Calculated properties

LAK on r2SCAN geometries gives an In atom (bonded to 4 O; 3.07 Å from the defect) at interstitial H (charge +1; as a hydroxyl; nearest metals Ga at 2.5 Å, Ga at 2.6 Å, Zn at 2.6 Å, In at 2.7 Å and Ga at 2.9 Å) in low-density amorphous structure of InGaZnO4 at 5.24 grams per cubic centimetre (remark: such values missed their lab check, which had only other elements; a learned potential made the glass) a quadrupole coupling C_Q of ¹¹⁵In of 278 MHz.